Computed values

compound & symmetry & case & functional & result \\
\hline
PtCo3GeSi3 & Pm, monoclinic & ε_biax = +1.2% in the (001) plane & DFT (PBEsol) & total density of states (TDOS) at EF 0.366 states/eV per atom \\
ZrNbN2 & I41/amd, tetragonal & - & WC & total density of states (TDOS) at EF 0.426 states/eV per atom \\
Mn3Pt & P63/mmc & +4.5% uniaxial strain along [1-100], other dimensions held & DFT (LDA) & total density of states (TDOS) at EF 0.518 states/eV per atom; σ (uniaxial, tension positive) 19.79 GPa \\
Gd2Au2GaBi & P-6m2, hexagonal & - & DFT (PBEsol) & total density of states (TDOS) at EF 0.615 states/eV per atom; spin polarization near the Fermi level -20.05 %; largest local spin magnetic moment μ_spin 7.030 μB \\